DFT results

According to ωB97X-D3(BJ), the product complex of the gas-phase silylation MoH2Cp2 + Si2Cl6 → MoH(SiCl3)Cp2 + SiHCl3 (multiplicity = 1) has a Si–H distance (bond formed in the reaction) of 1.46 Å and a Si–H Mayer BO (bond made in the reaction) of 0.94.

At the ωB97X-D3(BJ) level, an intermediate species in the vapor-phase oxidative addition RhCl(PF3) + SiHCl3 → RhH(SiCl3)Cl(PF3) (S = 1, with both the original and the newly formed bonds) shows a Si–H distance (bond broken in the reaction) of 1.57 Å, a bond order (Mayer) of the Si–H bond broken on going from reactants to products of 0.64, a Rh–Si distance (bond formed in the reaction) of 2.42 Å, a Rh–Si Mayer BO (bond made in the reaction) of 0.57, a Rh–H distance (bond formed in the reaction) of 1.78 Å and a Rh–H Mayer BO (bond made in the reaction) of 0.33.

At the B3LYP-D4/C-PCM level, the first transition state in the aqueous oxidation of the Si-H bond of SiH(SiH3)2-H (a cluster model of silicon) by H2O2 (1 further explicit water, etchant at 1 mol/L, multistep oxidation; at this point: Si-O forms) shows a length of the Si–H bond to the leaving group of 1.531 Å, an imaginary frequency magnitude of 88 cm^-1, a length of the forming Si–O bond of 2.304 Å and an angle between the incoming and leaving groups at the reaction center of 175 deg.

According to ωB97X-D3(BJ), the transition state of the gas-phase abstraction SiH2I2 + NH2 → SiHI2 + NH3 (doublet path) has a r_Si–H (breaking bond) of 1.57 Å, a Si-H Mayer bond order (breaking bond) of 0.75, a length of the forming N–H bond of 1.52 Å and a MBO of the forming N–H bond of 0.26.

According to B3LYP-D4/C-PCM, the first transition state in the aqueous cleavage of the Si-H bond of Si-H at a corner of a ten-atom cage cut from silicon and capped with H, as on a (111) face (a cluster model of silicon) by NH2O⁻ (3 further explicit waters, etchant at 1 mol/L, associative path; at this point: Si-O forms) has a length of the Si–H bond to the leaving group of 1.489 Å, an imaginary frequency magnitude of 85 cm^-1, a length of the forming Si–O bond of 2.495 Å and an angle between the incoming and leaving groups at the reaction center of 75 deg.

At the ωB97X-D3(BJ) level, the gas-phase insertion SiH2I2 + GeH2 → GeH3SiHI2 shows a distance in the product between the formerly bonded Si and H atoms of 3.17 Å, a Si-H Mayer BO (cleaved bond, product) of 0.00, a product Si-Ge bond length (bond formed by the reaction) of 2.35 Å, a Mayer bond order between the newly bonded Si and Ge atoms in the product of 0.95, a product Ge-H bond length (bond formed by the reaction) of 1.53 Å and a Mayer bond order between the newly bonded Ge and H atoms in the product of 0.96.

According to ωB97X-D3(BJ), the reactant complex of the gas-phase oxidative addition Ru(acac)2(CO) + SiH2Cl2 → RuH(SiHCl2)(acac)2(CO) (singlet; acac: acetylacetonate) has a Si–H distance (bond broken in the reaction) of 1.46 Å, a bond order (Mayer) of the Si–H bond broken on going from reactants to products of 0.95, a Ru–Si distance (bond formed in the reaction) of 3.52 Å, a Ru–Si Mayer BO (bond made in the reaction) of 0.00, a Ru–H distance (bond formed in the reaction) of 3.45 Å and a Ru–H Mayer BO (bond made in the reaction) of 0.00.

According to ωB97X-D3(BJ), the reactant-side complex (gas-phase ligand exchange, SiHI2CH3 + Al(CH3)3 → SiI2(CH3)2 + AlH(CH3)2) (multiplicity = 1) has a Si–H distance (bond broken in the reaction) of 1.47 Å, a bond order (Mayer) of the Si–H bond broken on going from reactants to products of 0.94, an Al–C distance (bond broken in the reaction) of 1.97 Å, a bond order (Mayer) of the Al–C bond broken on going from reactants to products of 1.03, a Si–C distance (bond formed in the reaction) of 3.71 Å and a Si–C Mayer BO (bond made in the reaction) of 0.00.

At the B3LYP-D4/C-PCM level, the first transition state in the aqueous oxidation of the Si-H bond of SiH-H on an edge of a ten-atom cage cut from silicon and capped with H, as on a (100) face (a cluster model of silicon) by H2O2 with F⁻ (3 further explicit waters, etchant at 1 mol/L, its parts already together, multistep oxidation; at this point: Si-O forms and 2 H transfers) shows a length of the Si–H bond to the leaving group of 1.486 Å, an imaginary frequency magnitude of 292 cm^-1, a length of the forming Si–O bond of 2.226 Å and an angle between the incoming and leaving groups at the reaction center of 81 deg.

At the B3LYP-D4/C-PCM level, the transition state in the aqueous cleavage of the Si-H bond of Si(SiH3)3-H (a cluster model of silicon) by HF (1 further explicit water, etchant at 1 mol/L, direct path with no adduct; at this point: Si-F forms, Si-H breaks and 2 H transfers) shows a length of the Si–H bond to the leaving group of 1.602 Å, an imaginary frequency magnitude of 83 cm^-1, a length of the forming Si–F bond of 1.736 Å and an angle between the incoming and leaving groups at the reaction center of 83 deg.

According to B3LYP-D4/C-PCM, the first transition state in the aqueous oxidation of the Si-H bond of Si-H on the dimer of a nine-atom cage cut from Si(100) and capped with H (a cluster model of silicon) by ClO⁻ (3 further explicit waters, etchant at 1 mol/L, multistep oxidation; at this point: Si-O forms) has a length of the Si–H bond to the leaving group of 1.487 Å, an imaginary frequency magnitude of 75 cm^-1, a length of the forming Si–O bond of 2.277 Å and an angle between the incoming and leaving groups at the reaction center of 82 deg.

According to B3LYP-D4/C-PCM, the second transition state in the aqueous oxidation of the Si-H bond of Si(OH)-H on an edge of a ten-atom cage cut from silicon and capped with H, as on a (100) face (a cluster model of silicon) by H2O2 with F⁻ (3 further explicit waters, etchant at 1 mol/L, its parts already together, multistep oxidation; at this point: H-O forms, Si-H breaks, O-O breaks and H transfer) has a length of the Si–H bond to the leaving group of 1.613 Å and an imaginary frequency magnitude of 630 cm^-1.

At the ωB97X-D3(BJ) level, the pre-reactive complex for the oxidative addition reaction Pt(CH3)2(CO) + SiH2Cl2 → PtH(SiHCl2)(CH3)2(CO) in the gas phase (multiplicity = 1) shows a Si–H distance (bond broken in the reaction) of 1.47 Å, a bond order (Mayer) of the Si–H bond broken on going from reactants to products of 0.94, a Pt–Si distance (bond formed in the reaction) of 2.98 Å, a Pt–Si Mayer BO (bond made in the reaction) of 0.18, a Pt–H distance (bond formed in the reaction) of 3.10 Å and a Pt–H Mayer BO (bond made in the reaction) of 0.00.

According to B3LYP-D4/C-PCM, the transition state in the aqueous oxidation of the Si-H bond of Si(OSiH3)2(SiH3)-H (a cluster model of silicon's native oxide) by H2O2 with HCl (3 further explicit waters, etchant at 1 mol/L, its parts already together, one-step oxidation; at this point: Si-O forms, H-O forms, Si-H breaks, O-O breaks and 2 H transfers) has a length of the Si–H bond to the leaving group of 1.555 Å, an imaginary frequency magnitude of 571 cm^-1, a length of the forming Si–O bond of 1.822 Å and an angle between the incoming and leaving groups at the reaction center of 62 deg.

At the B3LYP-D4/C-PCM level, the intermediate in the aqueous cleavage of the Si-H bond of Si(OSiH3)2(SiH3)-H (a cluster model of silicon's native oxide) by HF2⁻ (3 further explicit waters, etchant at 1 mol/L, associative path; at this point: adduct) shows a length of the Si–H bond to the leaving group of 1.484 Å, a new Si–F bond length of 1.836 Å and an angle between the newly formed bond and the leaving-group bond of 86 deg.

At the B3LYP-D4/C-PCM level, the first transition state in the aqueous cleavage of the Si-H bond of Si-H on the dimer of a nine-atom cage cut from Si(100) and capped with H (a cluster model of silicon) by F⁻ (3 further explicit waters, etchant at 1 mol/L, associative path; at this point: Si-F forms) shows a length of the Si–H bond to the leaving group of 1.483 Å, an imaginary frequency magnitude of 114 cm^-1, a length of the forming Si–F bond of 2.249 Å and an angle between the incoming and leaving groups at the reaction center of 78 deg.

According to B3LYP-D4/C-PCM, the first intermediate in the aqueous cleavage of the Si-H bond of SiH2(OH)-H by F⁻ (3 further explicit waters, etchant at 1 mol/L, associative path; at this point: adduct) has a length of the Si–H bond to the leaving group of 1.493 Å, a new Si–F bond length of 1.780 Å and an angle between the newly formed bond and the leaving-group bond of 90 deg.

According to ωB97X-D3(BJ), the vapor-phase conversion of SiHBr3 and BH3 into SiH2Br2 and BH2Br by exchange of ligands has a length of the new silicon–hydrogen bond in the first reaction product of 1.47 Å, a Mayer bond order of the first product's new silicon–hydrogen bond of 0.95, a Hirshfeld charge of Si in the first product of 0.30 e, a length of the newly formed B–Br bond in the second product of 1.89 Å, a B–Br Mayer bond order in the second product (new bond) of 1.34 and a partial atomic charge of boron in the second product (Hirshfeld method) of 0.15 e.